Calculated properties

According to DFT-PBEsol, monoclinic ZrWMoN2 (Cc, no. 9) (remark: without LO-TO splitting) has a highest zone-center phonon frequency of 618 cm⁻¹.
According to PET-OMat-S (machine-learned potential), Ti4CoZn3 (P4/mmm) (remark: without LO-TO splitting) has a highest zone-center phonon frequency of 258 cm⁻¹.
According to DFT-PBEsol, monoclinic LaTeO4F (C2/m, no. 12) (remark: without LO-TO splitting) has a highest zone-center phonon frequency of 826 cm⁻¹.
At the SevenNet-0 (machine-learned potential) level, tetragonal LaNiCuAl2 (P4/nmm, no. 129) (remark: without LO-TO splitting) shows a highest zone-center phonon frequency of 290 cm⁻¹.
According to PET-OMat-S (machine-learned potential), HfTa4C5 (I4/m) (remark: without LO-TO splitting) has a highest zone-center phonon frequency of 638 cm⁻¹.
According to DFT-PBEsol, hexagonal YH2Cl (P6/mmm, no. 191) (remark: without LO-TO splitting) has a highest zone-center phonon frequency of 1315 cm⁻¹.
According to DFT-r2SCAN, trigonal CoNiCu2 (P3m1, no. 156) (remark: without LO-TO splitting) has a highest zone-center phonon frequency of 284 cm⁻¹.
According to DFT-r2SCAN, tetragonal Rh5CoAl4 (P4/mmm, no. 123) (remark: without LO-TO splitting) has a highest zone-center phonon frequency of 414 cm⁻¹.
At the DFT-PBEsol level, tetragonal MgCoB (P4/nmm, no. 129) (remark: without LO-TO splitting) shows a highest zone-center phonon frequency of 549 cm⁻¹.
According to DFT-PBEsol, orthorhombic ordered Sb2Se1.5Te1.5 (Immm, no. 71) (remark: without LO-TO splitting) has a highest zone-center phonon frequency of 147 cm⁻¹.
According to MEAM (force field), tetragonal Pt3Cu4 (I4/mmm, no. 139) (remark: without LO-TO splitting) has a highest zone-center phonon frequency of 199 cm⁻¹.
According to MACE-MPA-0 (machine-learned potential), tetragonal Ba3Mg2Zn (P4/mmm, no. 123) (remark: without LO-TO splitting) has a highest zone-center phonon frequency of 146 cm⁻¹.
According to DFT-PBEsol, Fe4Ni5 (I4/mmm) (remark: without LO-TO splitting) has a highest zone-center phonon frequency of 284 cm⁻¹.
According to DFT-PBEsol, cubic YScInAl (F-43m, no. 216) (remark: without LO-TO splitting) has a highest zone-center phonon frequency of 234 cm⁻¹.
According to PET-OMat-S (machine-learned potential), tetragonal YHf2Rh3 (P4/mmm, no. 123) (remark: without LO-TO splitting) has a highest zone-center phonon frequency of 171 cm⁻¹.
At the EAM (force field) level, rhombohedral CoPt2Ni4 (R3m, no. 160) (remark: without LO-TO splitting) shows a highest zone-center phonon frequency of 301 cm⁻¹.